r2SCAN meta-GGA predicts that a neutral Rh-on-Co antisite (next to 8 Co and 4 Ni) in RhCo2Ni [P4mm] (32-atom cell) has a DOS within ~0.4 eV of E_F of 0.942 states/eV per atom, a spin polarization P close to the Fermi level of -58.84 %, a net spin magnetisation per cell of 42.73 μB and a maximum local spin moment of 2.042 μB.
HSE06 hybrid DFT gives the neutral niobium vacancy (V_Nb) (site 2 of 2) in trigonal HfTa₃Nb₂N₆ [P3m1] (48-atom host supercell) a DOS within ~0.4 eV of E_F of 0.198 states/eV per atom.
DFT (PBEsol) gives substitutional zinc on the copper site (Zn_Cu) in monoclinic La₂Cu₂Ga [C2/m] (1 out of 14) a DOS within ~0.4 eV of E_F of 0.891 states/eV per atom.
r²SCAN+SOC gives a neutral silver interstitial (Agᵢ) in tetragonal Mg₂Au₉Ag [P4/mmm] (48-atom host supercell) a DOS within ~0.4 eV of E_F of 0.289 states/eV per atom.
r²SCAN+rVV10 gives monoclinic TaNb₂Mo₂W₆ [Cm] a DOS within ~0.4 eV of E_F of 0.424 states/eV per atom.
r2SCAN meta-GGA gives cubic TaFe₄Cd [F4̄3m] a DOS within ~0.4 eV of E_F of 0.665 states/eV per atom, a spin polarization P close to the Fermi level of -14.51 % and a maximum local spin moment of 2.168 μB.
DFT-LDA predicts that substitutional zirconium on the titanium site (Zr_Ti) in L12 TiPt₃ (12.5% Zr-doped) has a DOS within ~0.4 eV of E_F of 0.721 states/eV per atom.
optB88-vdW gives a neutral niobium-on-hafnium antisite defect (Nb_Hf) (site 4 of 4) in monoclinic Hf₄NbCN₄ [Cm] (30-atom host supercell) a DOS within ~0.4 eV of E_F of 0.308 states/eV per atom.
PBEsol+D3(BJ) gives orthorhombic Ba₂AuZn₃ [Fmmm] a DOS within ~0.4 eV of E_F of 0.723 states/eV per atom.
DFT (PBEsol) predicts that substitutional molybdenum on the zirconium site (Mo_Zr) in rhombohedral Zr₂VFe₃ [R3̄m] (1 out of 8) has a DOS within ~0.4 eV of E_F of 1.105 states/eV per atom, a spin polarization P close to the Fermi level of -16.61 %, a net spin magnetisation per cell of 7.295 μB and a maximum local spin moment of 0.971 μB.
r²SCAN+SOC gives a neutral indium-on-iridium antisite defect (In_Ir) (14-fold site) in tetragonal Ir₃RhIn₄ [I4/mmm] (32-atom host supercell) a DOS within ~0.4 eV of E_F of 0.490 states/eV per atom.
DFT (PBEsol) predicts that monoclinic Sc₅GeTe₅ [C2/m] has a DOS within ~0.4 eV of E_F of 0.294 states/eV per atom, a modulus of rigidity (Hill average) of 38.23 GPa, a Hill Young's modulus E_H of 94.14 GPa, a ν_VRH of 0.231, a longitudinal acoustic velocity (polycrystalline average) of 4.433 km s⁻¹ and a shear sound speed (polycrystalline) of 2.621 km s⁻¹.
r²SCAN+SOC predicts that orthorhombic Ti₇VSi₈ [Pmmm] has a DOS within ~0.4 eV of E_F of 0.577 states/eV per atom.
SCAN+rVV10 predicts that a neutral carbon-on-sulfur antisite defect (C_S) in hexagonal Hf₄C₃S [P6₃/mmc] (48-atom host supercell) has a DOS within ~0.4 eV of E_F of 0.183 states/eV per atom.
HISS predicts that substitutional magnesium on the niobium site (Mg_Nb) in A15 Nb₃Ge [Pm3̄n] (8.33% Mg-doped) has a DOS within ~0.4 eV of E_F of 0.558 states/eV per atom.
r²SCAN+D3(BJ) gives monoclinic Hf₃TiBr₁₀I₂ [Cm] (remark: doubtful: the run may have ended in a false, metastable or unconverged electronic or spin state) a DOS within ~0.4 eV of E_F of 0.254 states/eV per atom and a spin polarization P close to the Fermi level of 68.29 %.